| Crystal | Symmetry | Case | Theory | Result |
|---|---|---|---|---|
| Sc2PtPdGa2 | P-6m2 | - | HSE06 | density of states within about 0.2 eV of the Fermi level 0.298 states/eV per atom |
| Hf2 Pd12 Sc1 Ti1 | I4/mmm | -1.5% [100] uniaxial strain, lateral dimensions fixed | r2SCAN | density of states within about 0.4 eV of the Fermi level 0.147 states/eV per atom; energy relative to the unstrained cell 3.788 meV/atom; uniaxial stress, positive in tension -5.245 GPa |
| lithium hexafluorohafnate | P-31m | at p = 9 GPa | rev-vdW-DF2 | calculated band gap 7.86 eV |
| Al1 Cd1 In1 Se4 | I-4 | - | PBEsol | hole mass (harmonic mean over directions) 0.297 m_e |
| Ag3 Ba3 Cd2 Ga1 Ge6 | F222 | - | SCAN+rVV10 | density of states within about 0.4 eV of the Fermi level 0.270 states/eV per atom |
| In2AlP3 | C2/m | +2.25% biaxial strain in the (001) plane, other dimensions held | PET-OMAD-S (machine-learned potential) | energy relative to the unstrained cell 10.26 meV/atom; mean in-plane stress, positive in tension 3.608 GPa |
| C4 Mo1 Nb1 Si2 | P3m1 | P3m1 ordering, 20% unlike pairs | r2SCAN | density of states within about 0.4 eV of the Fermi level 0.399 states/eV per atom; energy relative to the P3m1 order with 40% unlike pairs -97.26 meV/atom |
| RhRu7 | Fm-3m | - | LDA | density of states within about 0.2 eV of the Fermi level 0.971 states/eV per atom |